Crystal; Space group; Case; Functional; Remark; Result
orthorhombic Ag2O4Te; Fddd, No. 70; -; DFT (r2SCAN); doubtful: it relaxed to a cell whose proportions differ from the given one's by over 8%; cell volume per atom 15.4 A^3/atom
orthorhombic AsAuCsK; Ama2, No. 40; -; DFT (r2SCAN); -; heat of formation -0.60 eV/atom
cubic MgNi4Sc; F-43m, No. 216; -; DFT (r2SCAN); -; bulk resistivity at room temperature 12.2 micro-ohm cm
trigonal N5Nb2TaTi2; P3m1, No. 156; -; SevenNet-l3i5 (machine-learned potential); -; lowest ω_opt(Γ) (< 0 if imaginary) 68.57 1/cm
Sn2Ge3SiN8; R3m; -1.5% uniaxial strain along [0001]; hybrid DFT (HSE06); -; computed band gap 2.93 eV
trigonal Cd2S2TeZn; P3m1, No. 156; -; DFT-PBEsol; -; "elastic stiffness c44 15.91 GPa; Poisson's ratio (Voigt–Reuss–Hill average) 0.352; polycrystalline longitudinal sound velocity 3.874 km s⁻¹; vt (polycrystal) 1.852 km s⁻¹; elastic Debye temperature θD 210.1 K"
monoclinic AsNO; Cc, No. 9; -; DFT (LDA); -; computed band gap 2.52 eV
trigonal MoSTe7Zr3; P3m1, No. 156; -; r²SCAN+rVV10; -; "ρ 6.338 g/cm³; mean distance to the closest neighbouring atom 2.805 Å; unit-cell parameter a 3.840 Å; c lattice constant 26.57 Å; average distance from the Mo site to its 6 nearest neighbors 2.777 Å"
tetragonal CaLaSe2; P4/mmm, No. 123; -; DFT (r2SCAN); -; K0 63 GPa
rhombohedral Mg2Pd3Si; R-3m, No. 166; -; DFT (r2SCAN); -; "unit-cell parameter a 5.425 Å; c lattice constant 11.27 Å; ρ 6.865 g/cm³; mean distance to the closest neighbouring atom 2.563 Å; Mg–neighbour distance averaged over the 16 closest atoms 3.059 Å"
orthorhombic In2LuS4; Imma, No. 74; -; DFT-PBEsol; -; "vt (polycrystal) 1.558 km s⁻¹; elastic Debye temperature θD 182.1 K"
cubic H6LaNaRu; F-43m, No. 216; -; DFT (LDA); -; directional harmonic mean hole mass ⟨1/mh*⟩⁻¹ 2.858 m_0
rhombohedral GeSn; R-3m, No. 166; -; hybrid DFT (HSE06); -; DOS within ~0.2 eV of EF 0.096 states/eV per atom
rhombohedral CNVW; R-3m, No. 166; -; hybrid DFT (HSE06); doubtful: it includes the strain energy of another functional's geometry; heat of formation -0.28 eV/atom
ilmenite-type CaO3Sn; -; (0001) in-plane biaxial strain of +2%; r²SCAN+D3(BJ)-ATM; -; "average ε∞ 3.647; directionally averaged long-wavelength refractive index 1.910; refractive index difference ne − no -0.110"
tetragonal CuGa2HfPd; I-4m2, No. 119; same cell size and shape as HfPdCuSi2; DFT (r2SCAN); -; "mean distance to the closest neighbouring atom 2.441 Å; average distance from the Ga site to its 5 nearest neighbors 2.362 Å"
rhombohedral AgCa2Pt3; R-3m, No. 166; -; r²SCAN+SOC; -; cell volume per atom 19.2 A^3/atom
orthorhombic CdGaSc2; Immm, No. 71; -; r²SCAN+rVV10; -; DOS within ~0.4 eV of EF 0.651 states/eV per atom
orthorhombic Hf4NO; Cmmm, No. 65; -; HISS+SOC; -; computed band gap 0.00 eV
monoclinic MoSSe; Cm, No. 8; -; rVV10; -; cell volume per atom 19.9 A^3/atom
orthorhombic CdMg2Te4Zn; Pmm2, No. 25; -; DFT-PBEsol; -; electron effective mass m* 0.12 m_0
orthorhombic Al3As3BiGa; Pmm2, No. 25; -; PET-MAD-S 1.6 (machine-learned potential); -; "lowest ω_opt(Γ) (< 0 if imaginary) 55.91 1/cm; κl,avg (300 K) 20.77 W/mK; average lattice thermal conductivity of the isotopically pure crystal at 300 K 20.93 W/mK"
orthorhombic CrHf6In3Nb2; Cmmm, No. 65; -; r²SCAN+rVV10; -; "DOS within ~0.4 eV of EF 0.793 states/eV per atom; E_mix (ref. Hf2CrIn and Hf2NbIn, both P4/mmm) 15.64 meV per atom"
orthorhombic Ga4Lu2Mn3Ni; C222, No. 21; -; PBEsol+DMFT; not the ground state; "largest screened d-shell local moment in the paramagnetic phase 2.776 μB; maximum instantaneous local moment of a d shell 3.143 μB"
tetragonal Fr2I5MoO; I4mm, No. 107; -; r²SCANh; not the ground state; computed band gap 1.66 eV
orthorhombic In3Pd3Pt3Sc2Zr; Imm2, No. 44; (100) in-plane biaxial strain of -2%; HISS; -; computed band gap 0.00 eV
Al5AsSb4; I-4m2; -; PET-MAD-S 1.6 (machine-learned potential); -; "lowest ω_opt(Γ) (< 0 if imaginary) 54.45 1/cm; κl,avg (300 K) 31.43 W/mK; κL perpendicular to c at 300 K 35.38 W/mK; average lattice thermal conductivity of the isotopically pure crystal at 300 K 32.13 W/mK"
Ca3BAsO3; P63/mmc; -; LMBJ; doubtful; directional harmonic mean hole mass ⟨1/mh*⟩⁻¹ 1.570 m_0
tetragonal MgPd3Ti2; P4/mmm, No. 123; -; r²SCAN+D3(BJ); -; heat of formation -0.60 eV/atom
monoclinic AgAuS2; C2/m, No. 12; ε_[100] = +1%, uniaxial; r²SCAN+D3(BJ); without LO-TO splitting; ω_max(Γ) 328 1/cm
hexagonal LiTe2V; P63/mmc, No. 194; (0001) in-plane biaxial strain of +2%; DFT (LDA); -; "E(ε) − E(0) 6.107 meV per atom; ⟨σ∥⟩ (tension positive) 2.374 GPa"
TiRh2Zn; P4/mmm; -; DFT-PBEsol; -; bulk resistivity at room temperature 19.3 micro-ohm cm